First-principles data

crystal	space group	case	theory	remark	top optical phonon [cm-1]
monoclinic ordered Mg0.4Zn0.6O	No. 8	on the lattice of Cd2Zn3O5	MACE-MPA-0 (machine-learned potential)	without LO-TO splitting	463